Calculated properties

## barium hafnium zirconium antimonide (Ba3HfZr2Sb6) (C2/m)
LDA results
theoretical E_g: 0.00 eV

## intermetallic Rh2NiCuAl4 (Amm2), constrained to the Co2NiCuAl4 lattice
GGA-PBEsol results
θ_D from the mean sound velocity: 532.5 K

## TiFeN (P4/nmm), spins parallel
GGA-PBEsol results
total magnetic moment per atom: 0.63 μB/atom

## intermetallic PtPdCdIn (Pmmm)
optPBE-vdW results
formation energy from the elements: -0.39 eV per atom

## Fe2Pd5 (Immm)
GGA-PBEsol results
mean density of states in a window of roughly ±0.2 eV centred on E_F: 0.686 states/eV per atom
spin polarization P close to the Fermi level: -43.96 %
largest single-site spin moment (m_max): 3.162 μB

## magnesium silver zirconium selenide (MgAg2ZrSe4) (I-4), constrained to the MgAg2TiSe4 lattice
r²SCAN results
m_h* (harmonic average over directions): 1.056 m_e

## YAlCO (R-3m), uniaxial [11-20] strain of -2.4%
SevenNet-l3i5 (machine-learned potential) results
E_strain: 5.841 meV per atom
uniaxial stress (tension positive): -5.798 GPa

## intermetallic NbCo4Pt (F-43m), biaxially strained by +1.5% in the (001) plane
PET-OMat-S (machine-learned potential) results
E_strain: 5.573 meV per atom
⟨σ_∥⟩ (tension positive): 4.609 GPa

## NaSnF2Cl (P2_1/m)
GGA-PBEsol results
theoretical direct band gap: 3.557 eV

## HNiTe2 (Pmn2_1)
r²SCAN+rVV10 results
reflectance (589 nm): 47.28 %
index of refraction at 589 nm: 2.416
index of refraction at 193 nm: 1.872
extinction coefficient k at 193 nm: 1.511

## lanthanum iron rhodium germanide (La2FeRhGe4) (Amm2)
TM results
remark: doubtful: it includes the strain energy of another functional's geometry
formation energy from the elements: -0.76 eV per atom

## intermetallic CdLaAu2Zn2 (P-3m1), uniaxial [11-20] strain of +2.25%
r²SCAN results
mean transverse strain ε_trans: -0.783 %

## magnesium yttrium hafnium oxide (MgY2HfO6) (R3)
SevenNet-l3i5 (machine-learned potential) results
G_H: 64.54 GPa
Young's modulus E in the Hill approximation: 165.8 GPa
c11: 259.2 GPa
c12: 122.9 GPa
c13: 73.02 GPa
c33: 156.9 GPa

## intermetallic Ti5Ir (P4/mmm)
HSEsol results
mean density of states in a window of roughly ±0.2 eV centred on E_F: 0.788 states/eV per atom

## NpAlGa (P3m1)
HSE06 results
theoretical E_g: 0.00 eV

## CuAgTlAlS4 (I-4)
HSE06 results
formation energy from the elements: -0.58 eV per atom